First-principles data

## (2×1)-reconstructed Si(100) with each dimer atom capped by a single H compared with amorphous SiO<sub>2</sub> bearing 4.1 OH/nm², initial uptake of Mo(CO)6 with no inhibitor, precursor partial pressure 10 Pa
transition-state theory on rev-vdW-DF2//r2SCAN+rVV10 (no better than guessing on published processes) results
remark: this method missed its lab check on sticking probabilities; first steps on ideal surfaces, not a film's selectivity; one patch of a glass that a learned potential made; the slab has a lower form; this approach missed its lab check on selectivity
base-10 logarithm of the ratio of uptake rates on H-passivated Si versus SiO<sub>2</sub> at 150 °C: -5.0
base-10 logarithm of the ratio of uptake rates on H-passivated Si versus SiO<sub>2</sub> at 250 °C: -3.8
base-10 logarithm of the ratio of uptake rates on H-passivated Si versus SiO<sub>2</sub> at 350 °C: -3.0